DFT results

PBEsol on rescaled r2SCAN geometries predicts that an additional C atom in a-TiN (one supercell, at the highest saddle point of the lowest-barrier percolating path, neighbors N 1.44, Ti 2.00, Ti 2.08, Ti 2.24, Ti 2.26, Ti 2.35 Å, no zero-point energy) (remark: not checked against measurements; for H in metallic glasses such barriers are mostly above the measured ones; a learned potential made the glass) has a permeation barrier per C atom with respect to diamond of 3.34 eV.
RPBE on rescaled r2SCAN geometries predicts that an additional B atom in a-Ti35Si22N43 (in one cell, at the highest saddle of the easiest endless path, with nearby atoms N 1.90, Si 1.96, Ti 2.03, Si 2.09, Ti 2.16, Ti 2.24 Å away, without zero-point energy) (remark: not checked against measurements; for H in metallic glasses such barriers are mostly above the measured ones; a learned potential made the glass) has an E_perm per atom vs. α-rhombohedral B of 2.14 eV.
RPBE on rescaled r2SCAN geometries predicts that an additional B atom in a-WN (single cell, highest saddle of the easiest percolating path, neighbours N 1.46, W 2.07, W 2.15, W 2.39 Å, no ZPE) (remark: not checked against measurements; an unconverged hop may be higher; for H in metallic glasses such barriers are mostly above the measured ones; a learned potential made the glass) has an E_perm per atom vs. α-rhombohedral B of 1.81 eV.
RPBE on rescaled r2SCAN geometries predicts that an extra Cl atom in amorphous Mo2C (in one cell, at the highest saddle of the easiest endless path, with nearby atoms Mo 2.22, Mo 2.29, Mo 2.29, Mo 2.48, Mo 2.62 Å away, without zero-point energy) (remark: not checked against measurements; an unconverged hop may be higher; for H in metallic glasses such barriers are mostly above the measured ones; a learned potential made the glass) has a permeability activation energy EΦ per atom referenced to Cl2(g) of 5.10 eV.